Simulation summary

| Crystal | Space group | Case | Functional | Remark | Result |
|---|---|---|---|---|---|
| CdS | #216 | stretched along [100], otherwise unconstrained | r2SCAN meta-GGA | past the first instability in r2SCAN | E_strain at tensile strain ε = 55% 949.2 meV per atom; E_strain at tensile strain ε = 57.5% 1014.7 meV per atom |
| the aqueous equilibrium [B(H3SiO4)(OH)2] + H2O ⇌ [B(H3SiO4)(OH)3]⁻ + H⁺ | - | ligand, in any protonation state: silicate | PBE0-D3(BJ)/SMD//B3LYP-D4 with no outer waters and a literature proton hydration energy | the same calculation in ωB97M-V/SMD missed its lab check; the method's mean absolute error on like measurements is 4.1 log units | pK_a at 25 °C 11.6 |
| hydroxylated α-Al2O3(0001), with 15.3 bridging OH per nm² | - | etch step *Al + *OH + HF(g) + H2O(g) → *Al-F + H2O(g) + H2O(g) (HF turning OH into H2O, with H2O as the proton's relay), 1.37 nm² cell | ωB97M-V//r2SCAN+rVV10 | not checked against measurements; a better way to the gas may need less; a surface atom is also pulled from its site | ΔE_des for both gaseous products 1.98 eV |
| vacuum-separated Hf₀.₅Zr₀.₅O₂ (011) slab containing 8 cation layers and constructed from the monoclinic structure (space group P21/c) | - | Hf and Zr ordered on alternate planes, 1 peroxide-forming O added to each side of the 38 Å² slab cell | one-shot HSE06 on r2SCAN+rVV10 orbitals and geometries | this method missed its lab check; the k-mesh can miss a band edge | IP (bulk VBM, higher-vacuum-level side) 8.35 eV; E_vac − E_VBM(bulk) on the side with the lower vacuum level 8.21 eV |
| monoclinic HfO₂(001) slab confined between the (001) faces of two Ti₃AlC electrodes | - | added Al atom (bonded to 1 O at 1.82 Å, 1 C at 2.07 Å and 2 Al at 2.74 to 2.78 Å; in the electrode's outer plane) at Al on Ti's site (in the electrode's outer plane) in a stack | PBEsol ΔSCF on r2SCAN geometries | atoms' shifts narrowly missed their lab check; one small model of the interface; the stack's own moments are left out | Fermi-level-referenced Al 2p binding energy (calibrated with one measured line) 73.50 eV |
| WCl₅/hexagonal La₂O₃(0001) (clean) | - | coverage 0.83 × 10¹⁴ cm⁻², molecular state | r2SCAN+rVV10 | - | net Bader charge of the adsorbate -0.49 e; adsorption-induced vacuum level shift 1.04 eV; absolute value of the Hirshfeld magnetic moment on the adsorbate 1.00 Bohr magnetons |
| amorphous In-Ga-O with In:Ga = 3:1 | - | In atom (with a share of the trapped electrons; neighbours O at 2.06, 2.09, 2.11 and 2.25 Å; nearest metal In at 2.85 Å; 6.52 Å from the defect) at interstitial H (charge -1; as a hydroxyl; nearest metals In at 2.5 Å, In at 2.5 Å, In at 2.6 Å, In at 2.8 Å and In at 3.2 Å) | r2SCAN ΔSCF | not checked against measurements; a learned potential made the glass; metals trap two of the electrons, and in HSE06 such forms are almost never as stable as charge +1; includes a lasting rearrangement of the glass; without the cell's charged background, about 0.2 eV higher per unit of positive charge | In 3d core-level binding energy shift relative to the In average in the defect-free film -0.40 eV |
| amorphous GaF₃ | - | reaction Ga(C2H5)* + F* + C2H6(g) → Ga(C2H5)2* + HF(g) at a top Ga atom (originally bonded to 5 F), surface unit cell of 1.39 nm² | r2SCAN+rVV10 | not checked against measurements; a state may be metastable; one site of one small amorphous model | reaction energy of the ligand's uptake 1.88 eV |